| formula | case | method | result |
|---|---|---|---|
| Ru(dmpd)2 adsorbed on Ru(0001) precovered with 3.8 NH per nm² | 1.59 nm² cell, dmpd: 2,4-dimethylpentadienyl | rev-vdW-DF2 | q_ads (Bader) -0.19 e; work function change upon adsorption, ΔΦ -0.53 eV; highest adsorbate normal-mode frequency (harmonic approximation) 3119 cm-1 |
| AlMe2Cl adsorbed on α-cristobalite SiO2(101) with 4.9 Si-CH3 per nm² | coverage 0.61 per nm², intact | r2SCAN+rVV10 | adsorbate net charge from Bader analysis 0.03 e; vacuum energy level shift on adsorption 0.54 eV |
| CH2NC(ads) on Mo(111) | - | rev-vdW-DF2 | q_ads (Bader) -1.48 e; adsorbate-induced work function change, one adsorbate per 1.2 nm² -0.10 eV; highest adsorbate normal-mode frequency (harmonic approximation) 3015 cm-1 |